DFT results

[r²SCAN] Li2O2 (space group P-6m2, #187): C11 = 177 GPa, C12 = 67.0 GPa, C13 = -7.4 GPa, C33 = 266 GPa, C44 = 12.1 GPa
[r²SCAN + SOC] Pu2C3-type Y2C3, electrons in the conduction band (remark: The undoped crystal's own electrons and holes change the coefficient by 10 μV/K or more up to 10²¹ per cm³ at 300 K, up to 10²¹ at 600 K and up to 10²¹ at 900 K, and the second set's often at heavier doping and lower temperature too. Those values hang on the overlap, and on giving electrons and holes the same relaxation time. r2SCAN can close a real gap. HSE06 gives these bands no gap): S at carrier concentration 1e+18 cm⁻³ and T = 900 K = -20 μV K⁻¹, S at carrier concentration 1e+19 cm⁻³ and T = 900 K = -20 μV K⁻¹, S at carrier concentration 1e+20 cm⁻³ and T = 900 K = -22 μV K⁻¹, S at carrier concentration 1e+21 cm⁻³ and T = 900 K = -41 μV K⁻¹
[r²SCAN + SOC] NH4Al(CO3)(OH)2 (space group Pnma, #62), free holes (remark: The holes are so heavy that they may hop rather than move in bands, which the calculation assumes): (S²σ/τ)_max at T = 300 K = 7.8 ×10¹⁰ W/(m K² s), (S²σ/τ)_max at T = 600 K = 11 ×10¹⁰ W/(m K² s), (S²σ/τ)_max at T = 900 K = 9.5 ×10¹⁰ W/(m K² s)
[HSE06 + SOC] BaSrZnP2 (space group Cmc2_1, #36): intrinsic charge-carrier density (ni, 600 K) = 1.4e+14 cm^-3, intrinsic charge-carrier density (ni, 900 K) = 2e+16 cm^-3